Calculated properties

Task: estimate the r2SCAN on HSE06 geometries result for Si on Zr's site next to Si on Zr's site in monoclinic ZrO2 (P21/c) (charge -1, spin 1/2, about C1 symmetry, nucleus: Zr with 7 O at 2.07 to 2.26 Å, 3.37 Å from the atom with the most spin) (remark: not checked against measurements; this charge is never the stable one).
Answer: ⁹¹Zr quadrupole coupling constant CQ -17.9 MHz

Task: estimate the r2SCAN on HSE06 geometries result for a carbon substitutional on oxygen paired with a magnesium substitutional on hafnium (CO–MgHf) in ordered Hf0.5Zr0.5O2 (Pc, #7) (polar orthorhombic phase, Hf and Zr in alternate (001) planes, charge +1, spin 1/2, on the O site with 2 Hf and 1 Zr at a mean 2.11 Å, about C1 symmetry, nucleus: Zr with 7 O at 2.10 to 2.30 Å, 2.98 Å from the atom with the most spin) (remark: this charge is never the stable one).
Answer: ⁹¹Zr quadrupole coupling constant CQ 24.8 MHz and integrated spin magnetization in the atom's Voronoi volume 0.014 electrons